Computed values

Compound & Space group & System & Method & Remark & Surface energy [J/m²] \\
\hline
SmAgPb & P63mc & (10-10) surface, 4.2 Å film & PBEsol+SOC & - & 0.95 \\
SrMgGe & Pnma & (100) surface, 3.9 Å film & HSE06 & doubtful: it includes the strain energy of another functional's geometry & 0.91 \\
YbCdSn (10-10) & P-62m, No. 189 & film 12.9 angstroms in thickness & r2SCAN & - & 0.94 \\
La$_8$Ag$_2$Al (110) & C2/m, No. 12 & film 9.8 angstroms in thickness & HSE06 & doubtful: it includes the strain energy of another functional's geometry & 0.88 \\
MgZrN$_2$ (110) & I4$_1$/amd, No. 141 & film 14.1 angstroms in thickness & PBEsol & - & 2.66 \\
Sc3AuO6 & P-1 & (100) surface, 6.4 Å film & HSE06 & - & 1.32 \\
LaN$_2$ (010) & C2/c, No. 15 & film 4.1 angstroms in thickness & MACE-MPA-0 (machine-learned potential) & - & 0.79 \\
MgZrRh (100) & P4/nmm, No. 129 & film 16.2 angstroms in thickness & LDA & doubtful: it includes the strain energy of another functional's geometry & 2.06 \\
SnSi$_3$C (11-20) & R3m, No. 160 & film 5.5 angstroms in thickness & PBEsol & - & 0.85 \\
CaNi$_2$P$_4$ (010) & Fddd, No. 70 & film 6.9 angstroms in thickness & SevenNet-l3i5 (machine-learned potential) & - & 0.62 \\
Ti$_4$TaRu (110) & C2/m, No. 12 & film 11.6 angstroms in thickness & r2SCAN & - & 2.28 \\
Hf4C2AsS & P-6m2 & (11-20) surface, 8.4 Å film & r2SCAN & - & 2.33 \\